orthorhombic BaSrRhH5 in Imm2, under uniaxial strain of +2.4% in the [100] direction; PBEsol; computed lowest direct band-gap energy E_dir 0.731 eV
orthorhombic Mg3As2O8 in Cmce; HSE06; computed lowest direct band-gap energy E_dir 5.126 eV
orthorhombic Rb2Ag2HfSe4 in C222; GW (G₀W₀@HSE06); computed lowest direct band-gap energy E_dir 3.480 eV
trigonal Y2CI2 in P-3m1; vdW-DF-cx; computed lowest direct band-gap energy E_dir 0.780 eV
orthorhombic Cs3RbPd2H4 in Amm2; HSE06; computed lowest direct band-gap energy E_dir 1.900 eV
cubic Ag3VO4 in P-43m; optPBE-vdW; computed lowest direct band-gap energy E_dir 1.174 eV
tetragonal Cs2ZrClBr5 in I4mm; HSE06; computed lowest direct band-gap energy E_dir 4.035 eV
monoclinic BeMgHgSe3 in Cm; GLLB-SC; computed lowest direct band-gap energy E_dir 2.389 eV